[r2SCAN+rVV10] perovskite lanthanum indate: density = 7.18 g cm⁻³, energy relative to the most stable decomposition products = -38 meV atom⁻¹, crystal binding energy relative to isolated atoms = 5.93 eV atom⁻¹
[r2SCAN] TiVB4 (P6/mmm): density = 4.84 g cm⁻³, energy relative to the most stable decomposition products = 4 meV atom⁻¹, crystal binding energy relative to isolated atoms = 6.63 eV atom⁻¹, electronic DOS g(EF) = 0.31 per eV per atom
[r2SCAN] Ba3Al2N4 (Pnna): density = 5.44 g cm⁻³, energy relative to the most stable decomposition products = -48 meV atom⁻¹, crystal binding energy relative to isolated atoms = 4.73 eV atom⁻¹; vs measured: density = 5.457 g/cm³ (orthorhombic, single crystal, calculated from lattice parameters)
[r2SCAN] La2Pd5Ge2 (P4/mmm): density = 9.21 g cm⁻³, energy relative to the most stable decomposition products = 27 meV atom⁻¹, crystal binding energy relative to isolated atoms = 4.86 eV atom⁻¹, electronic DOS g(EF) = 0.46 per eV per atom
[r2SCAN] Y3PdSn3 (C2/m): density = 6.84 g cm⁻³, energy relative to the most stable decomposition products = 11 meV atom⁻¹, crystal binding energy relative to isolated atoms = 4.65 eV atom⁻¹, electronic DOS g(EF) = 0.45 per eV per atom
[r2SCAN] MnIr5 (P2/m): density = 20.00 g cm⁻³, energy relative to the most stable decomposition products = 18 meV atom⁻¹, crystal binding energy relative to isolated atoms = 6.64 eV atom⁻¹, electronic DOS g(EF) = 0.77 per eV per atom
[r2SCAN] Sc3SiTe2 (C2/m): density = 4.83 g cm⁻³, energy relative to the most stable decomposition products = 3 meV atom⁻¹, crystal binding energy relative to isolated atoms = 4.74 eV atom⁻¹, electronic DOS g(EF) = 0.43 per eV per atom
[r2SCAN] Zr5Pb2C3 (R-3m): density = 8.59 g cm⁻³, energy relative to the most stable decomposition products = -1 meV atom⁻¹, crystal binding energy relative to isolated atoms = 6.55 eV atom⁻¹, electronic DOS g(EF) = 0.29 per eV per atom
[r2SCAN] C40 tantalum disilicide: density = 9.12 g cm⁻³, energy relative to the most stable decomposition products = -99 meV atom⁻¹, crystal binding energy relative to isolated atoms = 6.20 eV atom⁻¹, electronic DOS g(EF) = 0.31 per eV per atom; vs measured: density = 9.1 g/cm³ (ceramic, 298 K)
[r2SCAN] MgPdSn (F-43m): density = 6.63 g cm⁻³, energy relative to the most stable decomposition products = -6 meV atom⁻¹, crystal binding energy relative to isolated atoms = 3.57 eV atom⁻¹, electronic DOS g(EF) = 0.42 per eV per atom
[r2SCAN] ZnSc2O4 (Fd-3m): density = 4.38 g cm⁻³, energy relative to the most stable decomposition products = 41 meV atom⁻¹, crystal binding energy relative to isolated atoms = 6.17 eV atom⁻¹
[r2SCAN] Ir8Ge8Cl (Cm), no spin: density = 13.00 g cm⁻³, crystal binding energy relative to isolated atoms = 5.37 eV atom⁻¹, electronic DOS g(EF) = 0.164 per eV per atom